| Crystal | Symmetry | System | Theory | Remark | Result |
|---|---|---|---|---|---|
| monoclinic O2Zr | - | pair made of zirconium-site strontium and zirconium-site niobium (SrZr–NbZr), charge 0, spin 1/2, about C1 symmetry, nucleus: Zr with 7 O at 1.98 to 2.49 Å, 2.1 Å from the atom with the most spin | DD-PBE0 on HSE06 geometries | this charge is never the stable one | quadrupole coupling eQVzz/h of ⁹¹Zr -53.0 MHz; net spin on the atom (in its Voronoi cell) -0.014 electrons |
| acetic acid adsorbed on bare GaSb(110) | - | coverage 0.63 per nm², intact | ωB97M-V//r2SCAN+rVV10 | the same calculation in r2SCAN+rVV10 missed its lab check | adsorption energy (negative if bound) -1.01 eV |
| interfacial Sb at coincident Mo(110)/Ru(0001) | - | solute at the most open Mo position (substitutional), 1.05 nm² per solute, 15:16 matched surface cells, 24.7° in-plane twist, 3% and 0.9% strain on Ru | DFT-r2SCAN | not checked against measurements; an idealized interface, with no sites tried inside the Ru | segregation energy from a substitutional site in bulk Mo (negative if bound) -0.51 eV |
| the reaction H2O* + O* → 2 OH* on Ir(100) | - | - | harmonic transition-state theory on optB88-vdW//rev-vdW-DF2 | the same calculation in rev-vdW-DF2 missed its lab check on barriers; a lower minimum than the products' lies just after the saddle | log10 of the backward rate constant in s⁻¹ (300 °C, per site at unit coverages) 10.8 |
| MoP | P-6m2, hexagonal | (10-10)-oriented surface, WC-type structure, 16.8 Å slab, cut between atomic planes 1.87 Å apart, with P outermost on one side and Mo on the other, reconstructed in a cell of 6.36 × 6.47 Å, on the side cut with P outermost, for the outermost P atom | DFT-r2SCAN | r2SCAN probably overstates the clean faces' magnetism | Bader charge -0.62 e; shortest P-Mo distance 2.495 Å |
| bare Al(111) substrate | - | ordered monolayer of the carboxylic acid C11H5F17O2 (R-COOH → RCOO* + ½ H2, R = 1H,1H,2H,2H-perfluorodecyl), coverage 2.9 molecules nm⁻², 1 per surface cell | r2SCAN+rVV10 on rev-vdW-DF2 geometries | not checked against measurements | work function of the uncoated surface 4.13 eV |
| Hf(NEtMe)4 adsorbed on bare TiN(111), ending in Ti | - | intact molecule, surface coverage 0.68 nm^-2 | rev-vdW-DF2 | the same calculation in r2SCAN+rVV10 missed its lab check; may include a change of the slab's magnetic state; at best metastable, as a reacted form is lower in r2SCAN+rVV10 | adsorption energy (negative if bound) -2.97 eV |
| cubic O3Y2 | Ia-3, cubic | pair made of a missing yttrium atom and oxygen-site nitrogen (VY–NO), charge 0, spin 1, on the Y site with 6 O at a mean 2.28 Å, about C1 symmetry, nucleus: O with 1 N at 1.26 Å and 2 Y at 2.61 to 2.63 Å, 1.26 Å from the atom with the most spin | r2SCAN on HSE06 geometries | in a test radical the isotropic part was over 25% off the all-electron value | isotropic ¹⁷O hyperfine coupling a -40.3 MHz; axial ¹⁷O hyperfine coupling b (A∥ = a + 2b) 24.9 MHz |
| α-Al2O3 | - | aluminum-site rhodium (RhAl), charge -2, spin 1, about C3 symmetry, nucleus: Al with 6 O at 1.91 to 1.93 Å, 2.66 Å from the atom with the most spin | r2SCAN on HSE06 geometries | - | quadrupole coupling eQVzz/h of ²⁷Al 1.46 MHz; net spin on the atom (in its Voronoi cell) -0.004 electrons |
| amorphous indium gallium zinc oxide with an atomic ratio of In:Ga:Zn = 2:3:1 | - | Ga atom (bonded to 5 O at 1.89 to 2.01 Å), pristine structure from quench run 6 | DFT-r2SCAN | such values missed their lab check; a learned potential made the glass | quadrupole coupling C_Q of ⁷¹Ga -5.9 MHz; field-gradient asymmetry η 0.67 |
| splitting of Sn(OH)2F-OSn(OH)3 (SnO2 model cluster) at the Sn–O bond by H2O2 (its O–O bond remaining unbroken) under aqueous conditions | - | with 3 extra explicit water molecules and 1 M etchant, route where the new group first attaches to the metal | ωB97M-V/SMD//B3LYP-D4 | this method missed its lab check; the metal has fewer neighbors than in many solids, so may react far more easily than its film; the metal may hold too few waters; ωB97M-V's barriers on metals are below measured ones; forms with a further bridge, which can be much lower, were left out | gas-phase electronic part of the Gibbs energy barrier at 25 °C 96.8 kJ/mol; continuum solvation part of the Gibbs energy barrier at 25 °C -46.5 kJ/mol; zero-point part of the Gibbs energy barrier at 25 °C -1.1 kJ/mol; thermal enthalpy part of the Gibbs energy barrier at 25 °C -1.7 kJ/mol; entropic (-TΔS) part of the Gibbs energy barrier at 25 °C 3.0 kJ/mol |
| CW2 | P-31m, trigonal | iridium impurity atoms dissolved, chemical potentials bounded by the elemental phases or spontaneous vacancy formation, competing compounds not considered | RPBE on r2SCAN geometries | the same calculation in r2SCAN missed its lab check | equilibrium activation energy of diffusion by W vacancies, from its most stable site (W-rich) 3.83 eV; equilibrium activation energy of diffusion by W vacancies, from its most stable site (C-rich) 3.78 eV |
| Ti | P63/mmc, hexagonal | freestanding NW (wire axis ∥ [2-1-10], D = 0.87 nm), 10 atoms/cell | RPBE on rescaled r2SCAN geometries | not checked against measurements | excess energy over the bulk crystal (0 K) 0.935 eV/atom; excess energy per nominal surface area (0 K) 1.84 J/m² |
| H-covered Ge(001)-2×1 | - | reaction CH3(g) + H* → CH4(g) (abstraction by a radical) at a surface Sn atom next to Ge, 2.56 nm² slab cell | HSE06-D3(BJ)//r2SCAN+rVV10 | r2SCAN+rVV10 missed its lab check on barriers; no saddle was found; the barrier from the intact adsorbed state is unknown | overall barrier (largest rise from any state to a later one, desorption included) 0.18 eV |
| amorphous InGaZnO4 surface carrying 6.9 × 10¹⁴ OH/cm² | - | band of the bend of OH bonded to Ga and In (mixed with the bend of OH bonded to two Zn; the 3rd highest in wavenumber of 4 such; one mode per cell) at the reacting site before the step O-H* + MoO2Cl2 → O-MoO2Cl* + HCl, lateral cell size 1.2 nm² | DFT-PBEsol | such values missed their lab check in r2SCAN+rVV10; one small patch, and a learned potential made the glass | harmonic wavenumber 837 cm-1 |
| hydroxylated wurtzite ZnO(0001), with 5.6 bridging OH per nm² | - | surface Zn atom (bonded to 3 O; 1.4 Å below the adsorbate-free surface's top heavy atom) beside intact adsorbed SiH4, coverage 0.92 per nm² | PBEsol ΔSCF on r2SCAN+rVV10 geometries | its lab check passed, but had no case like this; the slab has an unscreened polarization field; the slab's own field lowers the top's lines by roughly 0.2 eV against the substrate's; at best metastable, as a reacted form is lower; a bond of the surface opens | core-level Zn 2p3/2 binding-energy shift (relative to the substrate's own line) 0.46 eV |